Within r2SCAN + T-matrix and Boltzmann transport, a silver atom occupying a silicon lattice site in 4H-SiC (4H polytype, hexagonal (h) Si site, charge -1, 2 unpaired electrons, no free-carrier scattering, averaged over directions) (remark: this method missed its lab check on dopants that give free carriers; the defect's scattering is probably a little low; leaves out scattering by the defect's spin or reorientation; may not be converged in the phonon mesh; rough, as its electronic state depends on the k-points; the force constants are rough; sensitive to a small gap between the defect's levels) is found to have a n_defect for a 10% reduction in κ_L at 300 K of 9.7e+17 cm⁻³ and a n_defect for a 50% reduction in κ_L at 300 K of 2e+19 cm⁻³.